Calculated properties

LC-ωPBE + transition-state theory with a kT/h prefactor predicts that the O_3≡Si• center near the Si(001)/nitrided SiO$_{2}$ interface (5.8 Å into the amorphous SiO2 from interface 1, total charge 0, reaction: Si• + H2 → Si-H + H) (remark: one path at one site in one model; the same calculation in HSE06 missed its lab check) has a log10(k$_{forward}$ [s⁻¹]), ZPE included, at 125 °C of 9.4, a log10(k$_{forward}$ [s⁻¹]), ZPE included, at 400 °C of 11.1, a base-10 logarithm of the reverse rate constant (s⁻¹) including zero-point energy at 125 °C of 9.7 and a base-10 logarithm of the reverse rate constant (s⁻¹) including zero-point energy at 400 °C of 11.3.
RPBE + transition-state theory with a kT/h prefactor predicts that a near-interface C dangling bond with three Si back-bonds at SiO$_{2}$/4H-SiC(1-100) (0.2 Å into the 4H-SiC from interface 1, total charge 0, reaction: C• + H2 → C-H + H) (remark: one path at one site in one model; the same calculation in HSE06 missed its lab check) has a log10(k$_{forward}$ [s⁻¹]), ZPE included, at 125 °C of 6.2, a log10(k$_{forward}$ [s⁻¹]), ZPE included, at 400 °C of 9.2, a base-10 logarithm of the reverse rate constant (s⁻¹) including zero-point energy at 125 °C of 8.2 and a base-10 logarithm of the reverse rate constant (s⁻¹) including zero-point energy at 400 °C of 10.3.
r2SCAN + transition-state theory with a kT/h prefactor predicts that a Si DB backed by three O atoms near the Si$_{0.75}$Ge$_{0.25}$(001)/SiO$_{2}$ interface, Si$_{0.75}$Ge$_{0.25}$ strained to Si (3.6 Å into the amorphous SiO2 from interface 2, total charge 0, reaction: Si-H → bare Si + H on a nearby anion) (remark: one path at one site in one model; the same calculation in HSE06 missed its lab check) has a log10(k$_{forward}$ [s⁻¹]), ZPE included, at 125 °C of -33.2, a log10(k$_{forward}$ [s⁻¹]), ZPE included, at 400 °C of -14.1, a base-10 logarithm of the reverse rate constant (s⁻¹) including zero-point energy at 125 °C of 0.2 and a base-10 logarithm of the reverse rate constant (s⁻¹) including zero-point energy at 400 °C of 5.6.
HSE06 + transition-state theory with a kT/h prefactor gives a near-interface N dangling bond with two Si back bonds for Si$_{3}$N$_{4}$ on polar-oriented GaN (2.4 Å into the amorphous Si3N4 from interface 2, the N face, (000-1), of GaN against Si3N4, total charge +1, reaction: N-H + H on an anion → bare N + H2) (remark: one path at one site in one model; not checked against measurements) a log10(k$_{forward}$ [s⁻¹]), ZPE included, at 125 °C of -22.9 and a log10(k$_{forward}$ [s⁻¹]), ZPE included, at 400 °C of -8.0.
HSE06 + transition-state theory with a kT/h prefactor gives regular zinc-oxygen bond near the interface of amorphous SiO$_{2}$ on amorphous InGaZnO$_{4}$ (0.6 Å into the amorphous SiO2 from interface 1, total charge 0, reaction: among the atoms of Zn-O + NH3, a step that breaks In-O, In-O, Zn-O, Zn-O, Zn-O, Si-N and N-H and forms In-O, Zn-N, Zn-O, Zn-N and O-H) (remark: one path at one site in one model; a more direct path may be much lower; may include a change elsewhere in the stack; not checked against measurements) a log10(k$_{forward}$ [s⁻¹]), ZPE included, at 125 °C of -39.5, a log10(k$_{forward}$ [s⁻¹]), ZPE included, at 400 °C of -17.9, a base-10 logarithm of the reverse rate constant (s⁻¹) including zero-point energy at 125 °C of -9.1 and a base-10 logarithm of the reverse rate constant (s⁻¹) including zero-point energy at 400 °C of 0.1.
r2SCAN + transition-state theory with a kT/h prefactor gives Si dangling-bond defect of the Si_2O≡Si type near the interface of HfSiO$_{4}$ on Si(001) (0.6 Å into the Si from interface 2, the lower (001) face of Si against HfSiO4, total charge +1, reaction: Si-H + H in a bond of the channel → bare Si + H2) (remark: one path at one site in one model; the same calculation in HSE06 missed its lab check) a log10(k$_{forward}$ [s⁻¹]), ZPE included, at 125 °C of -4.2, a log10(k$_{forward}$ [s⁻¹]), ZPE included, at 400 °C of 3.0, a base-10 logarithm of the reverse rate constant (s⁻¹) including zero-point energy at 125 °C of 4.6 and a base-10 logarithm of the reverse rate constant (s⁻¹) including zero-point energy at 400 °C of 8.2.
HISS + transition-state theory with a kT/h prefactor gives ordinary oxygen site in the vicinity of the interface of amorphous HfO$_{2}$ on amorphous In$_{2}$O$_{3}$ (0.7 Å into the amorphous HfO2 from interface 2, total charge +1, reaction: O-H → H on another O, sought towards the channel's middle) (remark: one path at one site in one model; not checked against measurements) a log10(k$_{forward}$ [s⁻¹]), ZPE included, at 125 °C of 3.6, a log10(k$_{forward}$ [s⁻¹]), ZPE included, at 400 °C of 7.7, a base-10 logarithm of the reverse rate constant (s⁻¹) including zero-point energy at 125 °C of 0.1 and a base-10 logarithm of the reverse rate constant (s⁻¹) including zero-point energy at 400 °C of 5.5.
HISS + transition-state theory with a kT/h prefactor predicts that nitrogen vacancy (V_N) in the vicinity of the Si$_{3}$N$_{4}$/Si(001) interface (0.1 Å into the Si from interface 1, total charge +1, reaction: among the atoms of the N vacancy + H2, a step that breaks H-H and forms Si-H and Si-H) (remark: one path at one site in one model; a more direct path may be much lower; not checked against measurements) has a log10(k$_{forward}$ [s⁻¹]), ZPE included, at 125 °C of 8.7, a log10(k$_{forward}$ [s⁻¹]), ZPE included, at 400 °C of 10.6, a base-10 logarithm of the reverse rate constant (s⁻¹) including zero-point energy at 125 °C of -18.3 and a base-10 logarithm of the reverse rate constant (s⁻¹) including zero-point energy at 400 °C of -5.3.
HISS + transition-state theory with a kT/h prefactor predicts that a germanium dangling bond back-bonded to three oxygen atoms near the interface of GeO$_{2}$ with Ge(111) (5.9 Å into the amorphous GeO2 from interface 2, total charge 0, reaction: Ge• + H2 → Ge-H + H) (remark: one path at one site in one model; not checked against measurements) has a log10(k$_{forward}$ [s⁻¹]), ZPE included, at 125 °C of 1.2 and a log10(k$_{forward}$ [s⁻¹]), ZPE included, at 400 °C of 6.2.
r2SCAN + transition-state theory with a kT/h prefactor predicts that a missing oxygen atom near the interface of o-HfO$_{2}$(100) on a-SiO$_{2}$ (0.7 Å into the orthorhombic HfO2 from interface 1, total charge +1, reaction: H in the O vacancy → the vacancy + H on a nearby anion) (remark: one path at one site in one model; not checked against measurements) has a log10(k$_{forward}$ [s⁻¹]), ZPE included, at 125 °C of -28.0, a log10(k$_{forward}$ [s⁻¹]), ZPE included, at 400 °C of -11.1, a base-10 logarithm of the reverse rate constant (s⁻¹) including zero-point energy at 125 °C of 9.2 and a base-10 logarithm of the reverse rate constant (s⁻¹) including zero-point energy at 400 °C of 11.0.
HSE06 + transition-state theory with a kT/h prefactor gives O vacancy in the vicinity of the a-SiO$_{2}$/a-Al$_{2}$O$_{3}$ interface (1.2 Å into the amorphous Al2O3 from interface 1, total charge 0, reaction: the O vacancy + H2 → 2 H on its cations) (remark: one path at one site in one model; not checked against measurements) a log10(k$_{forward}$ [s⁻¹]), ZPE included, at 125 °C of 9.7, a log10(k$_{forward}$ [s⁻¹]), ZPE included, at 400 °C of 11.2, a base-10 logarithm of the reverse rate constant (s⁻¹) including zero-point energy at 125 °C of -20.2 and a base-10 logarithm of the reverse rate constant (s⁻¹) including zero-point energy at 400 °C of -6.4.
RPBE + transition-state theory with a kT/h prefactor gives a Si dangling bond (backed by two Si and one Ge) near the interface of HfO2/SiO2 on Si0.75Ge0.25(001) strained to Si (0.4 Å into the Si0.75Ge0.25 from interface 1, the upper (001) face of Si0.75Ge0.25 against SiO2, total charge 0, reaction: Si-H → bare Si + H in a nearby bond) (remark: one path at one site in one model; the same calculation in HSE06 missed its lab check) a log10(k$_{forward}$ [s⁻¹]), ZPE included, at 125 °C of -15.2 and a log10(k$_{forward}$ [s⁻¹]), ZPE included, at 400 °C of -3.5.
HSE06 + transition-state theory with a kT/h prefactor predicts that a near-interface Si dangling bond with one Ge and two Si back-bonds at SiO$_{2}$-covered Si$_{0.5}$Ge$_{0.5}$(001) strained to Si (0.8 Å into the Si0.5Ge0.5 from interface 2, total charge 0, reaction: Si• + H2O → Si-OH + H) (remark: one path at one site in one model; the bonds that change differ from those named; the released atom ends up bonded, not free; an end point may not be fully relaxed; not checked against measurements) has a log10(k$_{forward}$ [s⁻¹]), ZPE included, at 125 °C of 1.4, a log10(k$_{forward}$ [s⁻¹]), ZPE included, at 400 °C of 6.3, a base-10 logarithm of the reverse rate constant (s⁻¹) including zero-point energy at 125 °C of -5.7 and a base-10 logarithm of the reverse rate constant (s⁻¹) including zero-point energy at 400 °C of 2.1.